Simulation summary

## aluminum phosphide AlP [Pa-3]
PBEsol results
isotropic Poisson ratio (VRH): 0.257
empirical Vickers hardness estimate: 7.498 GPa
isotropic aggregate V$_P$: 7.668 km s⁻¹
S-wave velocity of the polycrystalline material: 4.386 km s⁻¹
Debye temperature Θ$_D$ from the average sound velocity: 547.2 K
measured: AlP (F-43m): microindentation hardness = 5.5 GPa, Debye temperature = 687 K (300 K)